rhombohedral In$_{2}$HfI$_{6}$(0001) surface (R$\bar{3}$, No. 148) | band alignment in G0W0 (on r2SCAN's bands) | ionisation energy by G0W0: 6.89 eV | electron affinity by G0W0 at the most stable face: 3.73 eV